Calculated properties

reaction Rh(CH2CHCH2)3(g) + 3/4 CH3OH(g) → Rh(s) + 3 CH3CHCH2(g) + 3/4 CO(g) by r2SCAN+rVV10//rev-vdW-DF2 (remark: this method missed its lab check, putting depositions too far uphill) -> electronic reaction energy -0.64 eV, reaction free energy with each gas at 1 bar (200 °C) -2.51 eV, reaction free energy with each gas at 1 bar (300 °C) -2.87 eV, reaction free energy with each gas at 1 bar (400 °C) -3.22 eV
reaction Mo(PhEt)2(g) + 8 HCHO(g) → Mo(s) + 8 C2H2(g) + 8 CO(g) + 10 H2(g), PhEt: ethylbenzene by r2SCAN+rVV10//rev-vdW-DF2 (remark: this method missed its lab check, putting depositions too far uphill) -> electronic reaction energy 24.48 eV, reaction free energy with each gas at 1 bar (200 °C) 10.15 eV, reaction free energy with each gas at 1 bar (300 °C) 7.70 eV, reaction free energy with each gas at 1 bar (400 °C) 5.21 eV
reaction Ru(EtCp)2(g) + 1/3 CH3CH(CH3)OH(g) → Ru(s) + 1/3 CH3C(CH3)O(g) + 14/3 CH3CCH(g) by RPBE//rev-vdW-DF2 (remark: this method missed its lab check, putting depositions too far uphill) -> electronic reaction energy 7.39 eV, reaction free energy with each gas at 1 bar (200 °C) 3.50 eV, reaction free energy with each gas at 1 bar (300 °C) 2.78 eV, reaction free energy with each gas at 1 bar (400 °C) 2.07 eV
reaction Ir(MeCp)(chd)(g) + 63/4 O2(g) → Ir(s) + 12 CO2(g) + 15/2 H2O(g), chd: 1,3-cyclohexadiene by rev-vdW-DF2 (remark: this method missed its lab check, putting depositions too far uphill) -> electronic reaction energy -66.17 eV, reaction free energy with each gas at 1 bar (200 °C) -67.40 eV, reaction free energy with each gas at 1 bar (300 °C) -67.74 eV, reaction free energy with each gas at 1 bar (400 °C) -68.09 eV
reaction Mo(C6H6)2(g) + Si2Cl6(g) + 3 H2(g) → MoSi2(s) + 2 C6H6(g) + 6 HCl(g) by RPBE//rev-vdW-DF2 (remark: this method missed its lab check, putting depositions too far uphill) -> electronic reaction energy 0.76 eV, reaction free energy with each gas at 1 bar (200 °C) -1.42 eV, reaction free energy with each gas at 1 bar (300 °C) -1.87 eV, reaction free energy with each gas at 1 bar (400 °C) -2.31 eV